Simulation summary

* Ba2CdH6 (P-3m1, trigonal): SevenNet-0 (machine-learned potential) elastic tensor component C44 16.21 GPa, isotropic Poisson ratio (VRH) 0.310, polycrystalline longitudinal elastic wave velocity vl 3.516 km s⁻¹, transverse wave speed cT in a polycrystalline solid 1.844 km s⁻¹, θD from elastic constants 250.8 K
* MoO6Sc2 (I-42m, tetragonal): PET-OMat-S (machine-learned potential) elastic tensor component C44 48.22 GPa, isotropic Poisson ratio (VRH) 0.332, polycrystalline longitudinal elastic wave velocity vl 7.148 km s⁻¹, transverse wave speed cT in a polycrystalline solid 3.586 km s⁻¹, θD from elastic constants 517.2 K
* Al8NP7 (P-4m2, tetragonal): PET-OMat-S (machine-learned potential) elastic tensor component C44 63.49 GPa, isotropic Poisson ratio (VRH) 0.268, estimated Vickers hardness (empirical correlation) 7.327 GPa, polycrystalline longitudinal elastic wave velocity vl 7.966 km s⁻¹, transverse wave speed cT in a polycrystalline solid 4.486 km s⁻¹, θD from elastic constants 554.6 K
* Cd5S4Te (I-4): Stillinger-Weber (force field) elastic tensor component C44 40.24 GPa, isotropic Poisson ratio (VRH) 0.242, polycrystalline longitudinal elastic wave velocity vl 4.506 km s⁻¹, transverse wave speed cT in a polycrystalline solid 2.628 km s⁻¹, θD from elastic constants 291.2 K
* F6FePb (R-3, rhombohedral): PET-OMat-S (machine-learned potential) elastic tensor component C44 22.64 GPa, isotropic Poisson ratio (VRH) 0.063, polycrystalline longitudinal elastic wave velocity vl 2.615 km s⁻¹, transverse wave speed cT in a polycrystalline solid 1.786 km s⁻¹, θD from elastic constants 226.5 K
* LuMgOP (R-3m, rhombohedral): MACE-MPA-0 (machine-learned potential) elastic tensor component C44 71.07 GPa, isotropic Poisson ratio (VRH) 0.261, polycrystalline longitudinal elastic wave velocity vl 5.334 km s⁻¹, transverse wave speed cT in a polycrystalline solid 3.032 km s⁻¹, θD from elastic constants 391.7 K
* Cd4ZnSSe4 (R3m): MACE-MPA-0 (machine-learned potential) elastic tensor component C44 12.31 GPa, isotropic Poisson ratio (VRH) 0.351, polycrystalline longitudinal elastic wave velocity vl 3.522 km s⁻¹, transverse wave speed cT in a polycrystalline solid 1.686 km s⁻¹, θD from elastic constants 185.7 K
* Hf2Rh (P-3m1, trigonal): SevenNet-l3i5 (machine-learned potential) elastic tensor component C44 17.04 GPa, isotropic Poisson ratio (VRH) 0.444, polycrystalline longitudinal elastic wave velocity vl 3.017 km s⁻¹, transverse wave speed cT in a polycrystalline solid 0.962 km s⁻¹, θD from elastic constants 122.2 K [measured: Hf2Rh (Ti2Ni type, Fd-3m): Debye temperature = 178 K (calorimetric, annealed 2 h at 1300 °C, low-temperature specific heat)]
* LaO8TaTi2 (I-4m2, tetragonal): PET-OMat-S+D3(BJ) (machine-learned potential) elastic tensor component C44 31.71 GPa, isotropic Poisson ratio (VRH) 0.369, polycrystalline longitudinal elastic wave velocity vl 6.587 km s⁻¹, transverse wave speed cT in a polycrystalline solid 3.005 km s⁻¹, θD from elastic constants 426.8 K
* YNi2Ge (R-3m): SevenNet-l3i5 (machine-learned potential) elastic tensor component C44 33.06 GPa, isotropic Poisson ratio (VRH) 0.317, polycrystalline longitudinal elastic wave velocity vl 4.942 km s⁻¹, transverse wave speed cT in a polycrystalline solid 2.558 km s⁻¹, θD from elastic constants 333.1 K
* AuLaO (P4/nmm, tetragonal): PBEsol elastic tensor component C44 7.92 GPa, isotropic Poisson ratio (VRH) 0.386
* Au2MgTi (P63/mmc, hexagonal): PET-MAD-S 1.6 (machine-learned potential) elastic tensor component C44 22.42 GPa, isotropic Poisson ratio (VRH) 0.333, polycrystalline longitudinal elastic wave velocity vl 3.954 km s⁻¹, transverse wave speed cT in a polycrystalline solid 1.979 km s⁻¹, θD from elastic constants 251.5 K
* Li2CdSnS4 (I-42m): PET-OMAD-S (machine-learned potential) elastic tensor component C44 19.30 GPa, isotropic Poisson ratio (VRH) 0.324, polycrystalline longitudinal elastic wave velocity vl 4.173 km s⁻¹, transverse wave speed cT in a polycrystalline solid 2.131 km s⁻¹, θD from elastic constants 252.9 K
* Al6O12W (R-3, rhombohedral): SevenNet-0 (machine-learned potential) elastic tensor component C44 127.4 GPa, isotropic Poisson ratio (VRH) 0.290, polycrystalline longitudinal elastic wave velocity vl 8.224 km s⁻¹, transverse wave speed cT in a polycrystalline solid 4.476 km s⁻¹, θD from elastic constants 707.1 K
* Cd2GaNaSe4 (I-4, tetragonal): PET-OMat-S (machine-learned potential) elastic tensor component C44 15.43 GPa, isotropic Poisson ratio (VRH) 0.347, polycrystalline longitudinal elastic wave velocity vl 3.485 km s⁻¹, transverse wave speed cT in a polycrystalline solid 1.685 km s⁻¹, θD from elastic constants 183.6 K
* C2Ge2Si3 (R3m, rhombohedral): MACE-MPA-0 (machine-learned potential) elastic tensor component C44 43.78 GPa, isotropic Poisson ratio (VRH) 0.319, estimated Vickers hardness (empirical correlation) 7.316 GPa, polycrystalline longitudinal elastic wave velocity vl 6.739 km s⁻¹, transverse wave speed cT in a polycrystalline solid 3.476 km s⁻¹, θD from elastic constants 469.9 K
* Nb2PtV (P42/mmc, tetragonal): PET-OMat-S (machine-learned potential) elastic tensor component C44 67.93 GPa, isotropic Poisson ratio (VRH) 0.310, polycrystalline longitudinal elastic wave velocity vl 5.452 km s⁻¹, transverse wave speed cT in a polycrystalline solid 2.860 km s⁻¹, θD from elastic constants 374.4 K
* Mo4NbTa (P3m1, trigonal): PET-MAD-S 1.6 (machine-learned potential) elastic tensor component C44 80.80 GPa, isotropic Poisson ratio (VRH) 0.296, polycrystalline longitudinal elastic wave velocity vl 4.952 km s⁻¹, transverse wave speed cT in a polycrystalline solid 2.665 km s⁻¹, θD from elastic constants 348.8 K
* Cd4HgTe5 (R3m, rhombohedral): Stillinger-Weber (force field) elastic tensor component C44 16.98 GPa, isotropic Poisson ratio (VRH) 0.308, polycrystalline longitudinal elastic wave velocity vl 3.273 km s⁻¹, transverse wave speed cT in a polycrystalline solid 1.724 km s⁻¹, θD from elastic constants 177.2 K
* S3Sr (P-421m, tetragonal): PET-OMat-S (machine-learned potential) elastic tensor component C44 16.85 GPa, isotropic Poisson ratio (VRH) 0.281, polycrystalline longitudinal elastic wave velocity vl 4.457 km s⁻¹, transverse wave speed cT in a polycrystalline solid 2.459 km s⁻¹, θD from elastic constants 287.4 K
* RbTe2Y (R-3m, rhombohedral): PET-OMat-S (machine-learned potential) elastic tensor component C44 17.22 GPa, isotropic Poisson ratio (VRH) 0.246, polycrystalline longitudinal elastic wave velocity vl 3.220 km s⁻¹, transverse wave speed cT in a polycrystalline solid 1.869 km s⁻¹, θD from elastic constants 183.6 K
* MgTaTi (P4/nmm, tetragonal): MACE-MPA-0 (machine-learned potential) elastic tensor component C44 55.76 GPa, isotropic Poisson ratio (VRH) 0.330, polycrystalline longitudinal elastic wave velocity vl 3.915 km s⁻¹, transverse wave speed cT in a polycrystalline solid 1.974 km s⁻¹, θD from elastic constants 244.5 K
* CHf4O3 (P4/mmm, tetragonal): MACE-MPA-0 (machine-learned potential) elastic tensor component C44 76.56 GPa, isotropic Poisson ratio (VRH) 0.329, polycrystalline longitudinal elastic wave velocity vl 5.063 km s⁻¹, transverse wave speed cT in a polycrystalline solid 2.556 km s⁻¹, θD from elastic constants 374.3 K
* Cu2LiSi (Fm-3m, cubic), at p = 5 GPa: PBEsol elastic tensor component C44 120.3 GPa, isotropic Poisson ratio (VRH) 0.288, polycrystalline longitudinal elastic wave velocity vl 6.203 km s⁻¹, transverse wave speed cT in a polycrystalline solid 3.384 km s⁻¹, θD from elastic constants 504.4 K